Calculated properties

r²SCAN + T-matrix and Boltzmann transport gives Nb on Si's site in 4H-SiC (P63mc) (4H polytype, quasi-cubic (k) Si site, charge +1, no free-carrier scattering, averaged over directions) (remark: this method missed its lab check on dopants that give free carriers; the defect's scattering is probably a little low) a concentration of defects at which the phonon thermal conductivity at 300 K falls by 10% of 1.9e+18 cm^-3 and a concentration of defects at which the phonon thermal conductivity at 300 K falls by 50% of 5.1e+19 cm^-3.